Simulation summary

## PtSnSe (Pca2$_{1}$), (021) slab, top layer half a layer of Se, then Sn, Pt, Se and Sn and, on the other side, top layer half a layer of Se, then Pt
r2SCAN results
mean surface excess energy per unit area: 1.11 J m-2
azimuthally averaged mean surface stress (tensile > 0): -0.5 N/m

## K$_{2}$LiGaF$_{6}$ (Fm$\bar{3}$m), fluorine interstitial (F$_{\mathrm{i}}$)
r2SCAN with HSE06 band edges results
number of unpaired electrons in the +1 charge state: 0.00
number of unpaired electrons in the 0 charge state: 1
number of unpaired electrons in the -1 charge state: 0.00

## LiErO$_{2}$ (I4$_{1}$/amd), (001) slab, top layer O, then LiEr, from the bulk band edges
r2SCAN results
remark: 4f levels left out
conduction band minimum below the vacuum level: -0.5 eV

## CaAl2Ge2O8 (P-3), (10-10) surface, ending in half a plane of CaO2 over AlGeO, from the bulk band edges
r2SCAN results
conduction band minimum below the vacuum level: 2.7 eV